Calculated properties

## otherwise H-covered Si(110), band of the twist of SiH2 bonded to Cl and Ge (one mode per cell) at the reacting site after the step SiH2Cl2(g) → SiH2Cl* + Cl* (at two bonded surface atoms (bare Ge and bare Ge)), 1.3 nm² cell
r2SCAN+rVV10 results
remark: not checked against measurements; this method's intensities are noisy on Si and Ge, and weak ones by twofold or more; the product may have lower forms
IR intensity per cell with the field normal to the surface: 0.4 km/mol

## hydroxylated α-cristobalite SiO<sub>2</sub>(101) (single silanols, 4.9 OH/nm²), band of the O-H stretch of weakly hydrogen-bonded OH bonded to Si (one mode per cell) at the reacting site after the step O-H* + GaMe3 → O-GaMe2* + CH4, computational cell 1.6 nm² in area
DFT (PBEsol) results
remark: not checked against measurements; the product may have lower forms; rough, from few k-points
infrared intensity per cell, sum of the two in-plane polarizations: 1700 km/mol

## (0001) surface of β-Si<sub>3</sub>N<sub>4</sub> bearing 6.0 NH<sub>2</sub> and 6.0 NH per square nanometer, band of the rock of NH2 bonded to Si (the 2nd highest in wavenumber of 3 such; one mode per cell) at the reacting site after the step N-H* + Hf(NEtMe)4 → N-Hf(NEtMe)3* + HNEtMe, computational cell 1.5 nm² in area
rev-vdW-DF2 results
remark: not checked against measurements; the product may have lower forms; less sure, as it couples to atoms that were held
IR intensity per cell with the field normal to the surface: 1.3 km/mol